[r2SCAN] AsCa2Cs2Sb (P4mm, No. 99): average electron effective mass = 0.34 m₀